Simulation summary

[r2SCAN+rVV10] SrZnO2(001)/SrY2O4(100) interface, lattice match 2: work of separation = 0.876 J/m², shortest distance across = 1.96 Å, interface dipole = 1.06 eV
[r2SCAN+rVV10 with HSE06 band edges] Pmc21 ScAlN2(010) [wurtzite (10-10)] on Cmc21 BaZnF4(010): valence offset (film less substrate) = 4.71 eV, conduction offset (film less substrate) = 1.76 eV
[r2SCAN+rVV10] P6/mmm VB2(10-12) on Fm-3m MgO(100): shortest distance across = 2.02 Å, interface dipole = 1.28 eV
[r2SCAN+rVV10] Ag(111) on top of Na2O(110): spacing = 2.53 Å
[r2SCAN+rVV10] P-3m1 La2O3(0001) on I4/mcm TlInSe2(100), fit 2: work of separation = 0.562 J/m², shortest distance across = 2.50 Å, interface dipole = -1.21 eV
[r2SCAN+rVV10] MgF2(110)/AlN(10-10) interface: work of separation = 1.59 J/m², shortest distance across = 1.79 Å, interface dipole = 0.248 eV
[r2SCAN+rVV10] LaNbO4(110)/SrZn2P2(10-11) interface, lattice match 2: work of separation = 0.726 J/m², shortest distance across = 2.09 Å, interface dipole = -1.91 eV
[r2SCAN+rVV10] ScAl3(111)/BaTe(100) interface (remark: this method failed a lab check: work of separation): work of separation = 0.787 J/m²
[r2SCAN+rVV10 with HSE06 band edges] AlTaO4(010) grown on trigonal SiO2(01-11): valence offset (film less substrate) = 0.0860 eV, conduction offset (film less substrate) = -2.80 eV
[r2SCAN+rVV10] Na(110)/BiInO3(010) interface (remark: this method failed a lab check: work of separation): work of separation = 1.15 J/m²
[r2SCAN+rVV10] Pt2Si(100)/VIr3(100) interface: work of separation = 4.74 J/m², shortest distance across = 2.34 Å, contact potential = 0.141 eV
[an optimally tuned hybrid (PBE-based, with a spin-orbit correction)] 2H-CuAlO2 [P63/mmc]: theoretical excess of the least direct gap over the band gap, by the optimally tuned hybrid = 0.41 eV